First-principles data

With HSE06, we obtain for H interstitial near the o-HfO2(100)/a-SiO2 interface (1.8 Å from interface 1 in a-SiO2, bonded to 1 O for q = +1 and to 1 Si for q = -1) (remark: one site in one model; this method missed its lab check) a transition level above valence band of orthorhombic HfO2 (+1/-1) of 3.71 eV, a transition level below conduction band of orthorhombic HfO2 (+1/-1) of 2.32 eV, a transition level above valence band of amorphous SiO2 (+1/-1) of 4.24 eV and a transition level below conduction band of amorphous SiO2 (+1/-1) of 3.23 eV.